r²SCAN molecular dynamics gives the recoil ejection of F from the surface of initially unterminated α-Al2O3(0001) carrying O-to-2 F replacements at 0.7 per nm² (single recoil event of 14.97 eV, F knocked outward at 0° to the surface normal, starting 2.33 Å below the highest atom, 3 F-Al bonds to the substrate, 1.37 nm² supercell at 0 K) a m(F) within the atomic spheres at t = 4.42 fs of 0.00 μB, a m(F) within the atomic spheres at t = 9.07 fs of 0.00 μB, a m(F) within the atomic spheres at t = 13.37 fs of 0.00 μB, a m(F) within the atomic spheres at t = 19.34 fs of 0.00 μB, a m(F) within the atomic spheres at t = 26.07 fs of 0.00 μB and a m(F) within the atomic spheres at t = 34.82 fs of 0.00 μB.